First-principles data

Within PET-OMat-S (machine-learned potential), the (11-20) facet of Ge2SiC (No. 156) (d_slab = 5.3 Å) is found to have a surface energy per unit area of 0.82 J/m2.
Within PET-MAD-S 1.6+D3(BJ) (machine-learned potential), a sheet of Sb2Te3 (No. 166) (2 layers thick) is found to have an energy of cleavage of 0.37 J/m2.
Experiment gives CsCl (Pm-3m) an ionisation energy of 7.71 eV (photoelectric threshold). The (110) facet of α-CsCl (d_slab = 23.0 Å) was studied in PBE+D3(BJ), where its E_vac − E_VBM equals 5.42 eV.
Experimentally, Sn (I41/amd) has a mean surface energy of 0.685 J/m² (in Sn vapour, wire stretching). The (001) facet of beta-Sn (No. 141) (d_slab = 11.3 Å) was studied in DFT-PBE, where its surface energy per unit area equals 0.41 J/m2.